t-Hf0.5Zr0.5O2:Lu (P42/nmc) with 6.25% Lu on the cation sublattice and 1.56% charge-compensating V_O on the O sublattice, 0% biaxial strain relative to the polar phase's (111) plane, lowest-energy orientation for this phase, one Hf15Zr15Lu2O63 SQS cell / r2SCAN+rVV10 / effective coordination number (ECN) of Lu: 7.5 / mean bond length of lutetium atoms: 2.280 Å / effective coordination number (ECN) of Hf: 6.6 / mean bond length of hafnium atoms: 2.137 Å / effective coordination number (ECN) of Zr: 6.8 / mean bond length of zirconium atoms: 2.159 Å
(Lu, Ta):Hf0.5Zr0.5O2, antipolar orthorhombic Pbca, Lu/(all cations) = 6.25%, Ta/(all cations) = 6.25%, fully relaxed, single Hf14Zr14Lu2Ta2O64 SQS / r2SCAN+rVV10 / effective coordination number (ECN) of Lu: 6.8 / mean bond length of lutetium atoms: 2.229 Å / effective coordination number (ECN) of Hf: 6.8 / mean bond length of hafnium atoms: 2.135 Å / effective coordination number (ECN) of Zr: 6.8 / mean bond length of zirconium atoms: 2.147 Å
Hf0.5Zr0.5O2:Lu (6.25 cat%) in the monoclinic P21/c phase with compensating V_O on 1.56% of sites, fully relaxed, single Hf15Zr15Lu2O63 SQS / r2SCAN+rVV10 / effective coordination number (ECN) of Lu: 6.3 / mean bond length of lutetium atoms: 2.202 Å / effective coordination number (ECN) of Hf: 6.7 / mean bond length of hafnium atoms: 2.126 Å / effective coordination number (ECN) of Zr: 6.6 / mean bond length of zirconium atoms: 2.139 Å
antipolar orthorhombic (Pbca) ZrO2 with Lu on 6.25% of the cation sites and Ta on 6.25% of the cation sites, stress-free, one quasi-random Zr28Lu2Ta2O64 cell / r2SCAN+rVV10 / effective coordination number (ECN) of Lu: 6.9 / mean bond length of lutetium atoms: 2.233 Å / effective coordination number (ECN) of Zr: 6.8 / mean bond length of zirconium atoms: 2.148 Å / effective coordination number (ECN) of Ta: 6.8 / mean bond length of tantalum atoms: 2.052 Å